First-principles data

| Formula | Case | Theory | Remark | Final-state (screening) part of the Al 2p3/2 shift (relative to the substrate's own line) [eV] |
|---|---|---|---|---|
| AlN(0001), with OH on three in four of the top Al atoms and H2O on the rest | surface Al atom (bonded to 3 N, and to O of the adsorbate; 1.8 Å below the adsorbate-free surface's top heavy atom) beside reacted acetic acid (split into C2H3O2 (on Al) and H (on O)), coverage 1.00 per nm² | r2SCAN ΔSCF on r2SCAN+rVV10 geometries | its lab check passed, but had no case like this; the slab has an unscreened polarization field; the surface is metastable, as it has a lower form; other products may be lower | 0.20 |